Simulation summary

α-Al2O3, C incorporated on the O sublattice neighboring Si incorporated on the Al sublattice, spin-1 center in the +1 charge state, symmetry close to C1
functional: r²SCAN on HSE06 geometries
total net spin on aluminum atoms: 0.16 electrons
total net spin on carbon atoms: 1.43 electrons
total net spin on oxygen atoms: 0.41 electrons
total net spin on silicon atoms: 0.00 electrons

amorphous In-Zn oxide (In:Zn = 5:1), O atom (bonded to 4 In; 3.11 Å from the defect) at an O vacancy (charge 0; the missing O was bonded to 3 In and 1 Zn; nearest metals In at 2.0 Å, In at 2.2 Å, In at 2.5 Å, Zn at 3.3 Å and In at 3.5 Å)
functional: DFT-r2SCAN
remark: such values missed their lab check; a learned potential made the glass; it may ionize in a larger cell
NQCC C_Q for ¹⁷O: 3.37 MHz
quadrupole asymmetry parameter η: 0.39

binding of the C9H6NO⁻ anion to [Cu(H2O)6]²⁺ yielding [Cu(C9H6NO)(H2O)3]⁺ + 3 H2O in water, ligand, in any protonation state: 8-hydroxyquinolinate
functional: PBE0-D3(BJ)/SMD//B3LYP-D4 with 12 explicit outer waters
remark: the same calculation in ωB97M-V/SMD missed its lab check; the method's mean absolute error on like measurements is 3.3 log units
log K for binding at 25 °C: 15.7

Ta2N [P-3m1, No. 164], freestanding 1.78-nm-thick (10-10)-oriented thin film, [1-210] transport at 300 K, 20-atomic-layer slab with two Ta-terminated surfaces, each cleaved 0.89 Å above the underlying Ta layer, from projections onto atom-centered spheres
functional: DFT-r2SCAN
remark: magnetic here, unlike the bulk, perhaps spuriously; functionals differ widely on its moments
layer-resolved ballistic conductance fraction (layer 7 from the top, Ta plane): 5.7 %
layer-resolved ballistic conductance fraction (layer 8 from the top, Ta plane): 6.5 %
layer-resolved ballistic conductance fraction (layer 9 from the top, N plane): 1.0 %
layer-resolved ballistic conductance fraction (layer 10 from the top, Ta plane): 6.5 %

wurtzite AlN, C incorporated on the N sublattice neighboring Hf incorporated on the Al sublattice, ground-state configuration in each charge state
functional: DFT-r2SCAN
remark: not checked against measurements
relaxation volume at charge -1, Fermi level at the top of the valence band: 13.4 Å^3
trace of the relaxation volume tensor for q = -1, E_F at the CBM: 6.6 Å^3
change in formation energy per unit tensile biaxial strain in the (001) plane for charge state -1 with the Fermi level at the valence band maximum: -421 meV/%
strain sensitivity of the defect formation energy under [100] uniaxial tensile stress, signed minimum over orientations (q = -1, Fermi level at VBM): -154 meV/%
max ∂E_form/∂ε for [100] uniaxial stress, tension positive, maximum taken over orientations, charge state q = -1, ε_F = VBM: -143 meV/%

amorphous HfO2 on amorphous InGa3Zn2O8, In atom (bonded to 6 O at 2.04 to 2.38 Å; 1.5 Å from the defect's centre; 2.3 Å into the amorphous InGa3Zn2O8 from the interface) at a Ga vacancy with added 2 H (charge +2; spin moment 1 μB; 2.3 Å into the amorphous InGa3Zn2O8 from the interface) in a stack
functional: DFT-HSE06
remark: one small model of the interface; includes a wider rearrangement of the stack; an unsure alignment; atoms move off their sites; the passivant doesn't stay bonded at the defect
net charge on In from ground-state IAO population analysis: 1.22 e

ZnO:Ge (P6₃mc) with [Ge] = 8.8×10²⁰ cm⁻³ (2.08% of Zn sites), without spin-orbit coupling, r2SCAN cell size and shape kept as before doping, periodically spaced neutral dopants, local point group 3m
functional: HSE06 on r²SCAN geometries
remark: this method missed its lab check
calculated bandgap shift upon doping, measured between the host-like band edges: -0.276 eV

4H-SiC [P63mc], Si on C's site next to a vacancy of C, on the hexagonal site of C and the quasi-cubic site of C, net spin 1 μB at charge +1 and 0 μB at charge 0, in a metastable form at charge +1
functional: HISS + one-dimensional multiphonon theory with HSE06 coupling
remark: other routes probably dominate; such values missed their lab check badly, and real capture can be far faster
direct multiphonon electron capture cross-section at 300 K, charge state +1: 5.2e-21 cm²

beta-Ga2O3 [C2/m], P on O's site, on the O site with 4 Ga neighbours at a mean 2.01 Å, and after taking an electron on the O site with 3 Ga neighbours at a mean 1.87 Å, net spin 0 μB at charge +7 and 1 μB at charge +6
functional: DFT-HSE06
remark: it has rearranged away from the named sites; the same atoms are lower as another defect; one charge is never the lowest (negative U); an unsure charge correction; one vibration describes it poorly; such values missed their lab check
Huang–Rhys factor S for relaxation in charge state +7 from the geometry of charge state +6: 73
effective mode energy in charge state +7, one-dimensional +7/+6 configuration coordinate: 32 meV
effective mode energy in charge state +6, one-dimensional +7/+6 configuration coordinate: 29 meV

amorphous indium gallium zinc oxide with an atomic ratio of In:Ga:Zn = 1:4:1, O atom (neighbours Ga at 1.86 Å (which has 5 O), Ga at 1.86 Å (3 O); 3.15 Å from the defect) at an O vacancy (charge 0; the missing O was bonded to 3 Ga; nearest metals Ga at 1.5 Å, Ga at 1.7 Å, Ga at 2.5 Å, Ga at 3.3 Å and Ga at 3.5 Å)
functional: LAK on r²SCAN geometries
remark: such values missed their lab check; a learned potential made the glass
NQCC C_Q for ¹⁷O: 6.25 MHz
quadrupole asymmetry parameter η: 0.41

clean Rh(111), band of the C-H stretch of CH3 bonded to C (mixed with the C-H stretch of CH2 bonded to C and two Rh; the higher in wavenumber of 2 such; one mode per cell) at the reacting site before the step Et* + H* → C2H6 (earlier: C2H6 dissociates at a bond to H), 1.0 nm² supercell
functional: r²SCAN+rVV10
mean bond distance of the stretching bonds: 1.097 Å
bond-parallel Cartesian force constant k_∥ between the two bonded atoms: 28.9 eV/Å²
proportion of the band due to the named motion: 73 %

Ge-I, N at a substitutional site neighboring a monovacancy, ground-state configuration in each charge state
functional: DFT-HSE06
formation energy relative to the unstrained crystal at -1.5% hydrostatic volume strain, defect charge 0: -245 meV
formation energy relative to the unstrained crystal at +1.5% hydrostatic volume strain, defect charge 0: 217 meV
strain-induced change in formation energy of the defect in charge state 0, most favourable orientation, (001) biaxial strain of -2%: -638 meV
strain-induced change in formation energy of the defect in charge state 0, most favourable orientation, (001) biaxial strain of +2%: 256 meV
ΔE_form (-1% strain, uniaxial stress ∥ [110], q = 0, most stable orientation): -267 meV
ΔE_form (+1% strain, uniaxial stress ∥ [110], q = 0, most stable orientation): 0 meV

*PFO → *PF + *O over Pt(111)
functional: optB88-vdW//rev-vdW-DF2
remark: the same calculation in rev-vdW-DF2 missed its lab check
forward barrier E_a,fwd, referenced to the adsorbed reactant: 1.97 eV

HfO2 [Pca21], W on Hf's site, net spin 3 μB at charge -1 and 2 μB at charge -2
functional: HISS
remark: one charge is never the lowest (negative U); from an extrapolated curve; such barriers missed their lab check, and real ones can be far lower
classical barrier for electron capture at charge state -1 (configuration-coordinate diagram): 0.06 eV
electron capture barrier from Marcus theory (initial charge state -1): 0.06 eV

short-circuited SrVO3/PbZr0.5Ti0.5O3/SrVO3 (001) capacitor with a tetragonal P4mm film and SrO-terminated electrodes, film thickness 17 cation planes ending in (Zr,Ti)O2, alloy treated as ordered, cubic perovskite SrVO3 matched to the film, single-domain model with abrupt interfaces
functional: r²SCAN+rVV10
remark: the same calculation in HSE06 missed its lab check; sensitive to spin; carriers spilled into the film in r2SCAN+rVV10, so barriers and fields reflect a pinned band edge, not the interface
electron barrier height for polarization directed away from the interface: 1.64 eV
electron injection barrier at the electrode to which the polarization points: -0.34 eV
p-type SBH (polarization away from the interface): 1.20 eV
φ_Bp at the interface where P points from the film into the electrode: 3.18 eV

Ti(CH3)Cl3 adsorbed on Si-terminated C54-TiSi2(111) precovered with 17.6 Ti per nm², 1.36 nm² cell
functional: rev-vdW-DF2
remark: the program warned about an electronic state; it may split as it lands
total net Bader charge summed over the adsorbate atoms: -2.05 e
work function change upon adsorption, ΔΦ: 0.03 eV
ω_max of the adsorbate (harmonic): 2972 cm^-1

(001)-oriented anatase TiO2 after surface hydroxylation (4.7 × 10¹⁴ terminal OH groups/cm²), surface Ti atom (bonded to 5 O, and to N of the adsorbate; 1.5 Å below the adsorbate-free surface's top heavy atom; one of 2 alike) beside intact adsorbed Hf(NMe2)4, 0.78 nm⁻² coverage
functional: PBEsol ΔSCF on r²SCAN+rVV10 geometries
remark: its lab check passed, but had no case like this; the real surface's full reconstruction is left out; its calibration, in a metal, may not carry over; at best metastable, as a reacted form is lower; less sure, as electrons probably drifted into a level that the hole pulls down; less sure for a transition metal in a compound
Ti 2p3/2 BE (vs. E_vac of the adsorbate-free surface, one-point calibration to experiment): 462.72 eV

amorphous indium-gallium oxide (2:1 In:Ga), Ga atom (bonded to 4 O; 3.47 Å from the defect) at an O vacancy (charge +2; the missing O was bonded to 4 In; nearest metals In at 1.8 Å, In at 2.3 Å, In at 2.5 Å, In at 2.8 Å and Ga at 3.5 Å)
functional: HSE06 on r²SCAN geometries
remark: such values missed their lab check; a learned potential made the glass; includes a lasting rearrangement of the glass
⁷¹Ga quadrupolar coupling constant C_Q: -10.6 MHz

H2* → 2 H* on Co/Si-terminated CoSi(100) with 17.9 H atoms per nm² preadsorbed, 1.17 nm² surface supercell
functional: RPBE//rev-vdW-DF2
remark: getting through the layer probably has a higher barrier; it binds differently on the clean surface
ΔE_TS relative to the clean surface (gas-phase reference for both): 0.32 eV

C-type Y2O3, F incorporated on the O sublattice neighboring Ge incorporated on the Y sublattice, charge 0, on the Y site with 6 O at 2.28 Å, atom: Ge with 3 O at 1.95 to 2.04 Å, part of the defect
functional: PBEsol ΔSCF on r²SCAN geometries
remark: such values missed their lab check
Ge 2p core-level binding energy shift relative to substitutional Ge on the Y site in charge state +1: -1.34 eV

the reaction MoCl4* → MoCl3* + Cl* on Si-terminated Mo3Si(110) precovered with 14.8 H per nm², 1.35 nm² cell
functional: r²SCAN+rVV10//rev-vdW-DF2
remark: the same calculation in rev-vdW-DF2 missed its lab check on clean surfaces' barriers; an adsorbed state may be short-lived; the saddle has no imaginary mode on a rigid slab; the layer rearranges into a higher form than its reference, and a lower one may exist
forward barrier E_a,fwd, referenced to the adsorbed reactant: 0.59 eV

individual Pb atom on the (0001) surface of Os
functional: r²SCAN+rVV10
remark: this method missed its lab check on metal adatoms
atomic adsorption energy with respect to the isolated atom (negative means binding): -4.472 eV

Al(C2H5)3* on Al-terminated θ-CuAl2(001) with 1.1 hfac/nm², 1.83 nm² cell, hfac: hexafluoroacetylacetonate
functional: RPBE//rev-vdW-DF2
remark: the same calculation in rev-vdW-DF2 missed its lab check on clean surfaces; the surface itself rearranges; the clean surface's cell may differ in width
ΔE_ads relative to the clean surface (positive = weaker adsorption): 0.44 eV

clean CoSi2(111) surface with Si–Co–Si trilayer termination, surface Co atom (bonded to 7 Si, and to I of the adsorbate; 0.5 Å below the adsorbate-free surface's top heavy atom; one of 2 alike) beside intact adsorbed TiI4, 0.91 nm⁻² coverage
functional: r²SCAN+rVV10
remark: partly dissociated, with a bond stretched by over 18%; at best metastable, as a reacted form is lower
distance from Co to its nearest bonded Si neighbour: 2.25 Å
maximum bond distance r_max(Co–Si): 2.39 Å
Co–I(ads) bond length: 2.67 Å

beta-Si3N4, Mg incorporated on the Si sublattice neighboring Ti incorporated on the Si sublattice, charge -1, spin 1/2, about C1 symmetry, nucleus: N with 3 Si at 1.73 to 1.77 Å, 2.85 Å from the atom with the most spin
functional: DD-PBE0 on HSE06 geometries
isotropic ¹⁴N hfcc: 5.69 MHz
axial part b of the ¹⁴N hyperfine interaction (A∥ = a_iso + 2b): 4.67 MHz
C_Q(¹⁴N): -1.53 MHz
spin density integrated over the atom's Voronoi cell: 0.080 electrons

TiN(001)/a-SiO2/TiN(001) (+1.7 O/nm²), Si atom (bonded to 4 O at 1.58 to 1.69 Å; bonded to the added O; 2.8 Å into the amorphous SiO2 from the electrode's outer plane) at interstitial O (1.8 Å into the amorphous SiO2 from the electrode's outer plane) in a stack
functional: r²SCAN ΔSCF
remark: atoms' shifts narrowly missed their lab check; one small model of the interface; the oxide's binding energies are probably too high
Si 2p core-electron binding energy (CEBE) from the Fermi level, with one-line calibration to experiment: 103.09 eV

α-cristobalite SiO2(101) with a single-silanol density of 4.9 nm⁻², reaction O-H* + B(OMe)3 → O-B(OMe)2* + MeOH (first ligand exchange), 1.63 nm² surface cell
functional: r²SCAN+rVV10
remark: charges from the smooth valence density
transition-state Bader charge of the reacting boron atom: 2.40 e

ordered Hf0.5Zr0.5O2 [Pc, No. 7], N incorporated on the O sublattice neighboring Ti incorporated on the Hf sublattice, polar orthorhombic phase, Hf and Zr in alternate (001) planes, charge 0, spin 1/2, on the O site with 2 Hf and 1 Zr at a mean 2.11 Å, about C1 symmetry, nucleus: Ti with 1 N at 1.94 Å and 6 O at 2.02 to 2.32 Å, part of the defect, 1.94 Å from the atom with the most spin
functional: DD-PBE0 on HSE06 geometries
remark: transition-metal guests' couplings missed their lab check; this charge is never the stable one
⁴⁷Ti isotropic hyperfine coupling constant: 4.38 MHz
⁴⁷Ti anisotropic hyperfine coupling b (A∥ = a + 2b): -0.38 MHz

RuSi [Pm-3m, No. 221], vacancy-mediated Sb diffusion, begun from Sb on an Ru site and an Ru vacancy, lowest pair configuration with Sb relocated to an Si site
functional: DFT-r2SCAN
QTAIM charge of Sb in the ground-state configuration: 0.36 e
local magnetic moment on Sb in the most stable configuration: 0 μ_B
relaxation volume in the lowest-energy state: 9.6 Å^3
closest Sb-Si contact in the lowest-energy structure: 2.60 Å
closest Sb-Ru contact in the lowest-energy structure: 2.62 Å

antipolar Pbca ZrO2 (001) slab in vacuum (6 cation layers), O exchanged for NH on both surfaces at 2 per 53 Å² each, indexed to lattice parameters 10.1, 5.3 and 5.1 Å
functional: r²SCAN+rVV10
remark: not checked against measurements; the bare film is only metastable; sensitive to the arrangement of H
ΔIP vs. bare film (bulk VBM reference, mean of both surfaces): -0.14 eV

Al2SiO5 film on the GaN(0001) substrate, O atom (bonded to 1 Si at 1.62 Å and 2 Al at 1.81 to 2.09 Å; 3.1 Å from the defect's centre; 3.1 Å into the amorphous Al2SiO5 from the interface at the Ga face (0001) of GaN) at a Ga dangling bond (backed by three N) with added OH (charge 0; 0.2 Å into the amorphous Al2SiO5 from the interface at the Ga face (0001) of GaN) in a stack
functional: DFT-HSE06
remark: one small model of the interface
net charge on O from ground-state IAO population analysis: -0.88 e

3C-SiC crystal (F-43m) with 3.0×10²¹ zinc atoms per cubic centimeter incorporated on 6.25% of its silicon sites, without spin-orbit coupling, periodic arrangement of neutral dopant atoms, undoped bulk r2SCAN cell dimensions
functional: LAK on r²SCAN geometries
remark: not checked against measurements; its carriers are neither clearly free nor bound; the valence band edge is ill-defined
doping-induced shift of the lowest level of the split valence band edge (minority spin): -0.415 eV
spectral weight of the lowest minority-spin level formed by the splitting of the top of the valence band: 46 %
dopant-induced shift ΔE of the second-lowest sublevel of the minority-spin valence-band edge: 0.765 eV
spectral weight of the second-lowest VBM-derived level (minority spin): 48 %